First-principles data

- gaseous [Y(NEt2)3]2: PBE0-D3(BJ) smallest Y-N interatomic distance, central atom to ligand 2.161 Å, maximum centre–ligand Y–N bond distance 2.395 Å, IAO atomic charge at the Y centre 1.20 e, atoms-in-molecules (AIM) charge of the central Y atom 2.10 e, central atom–central atom distance 3.534 Å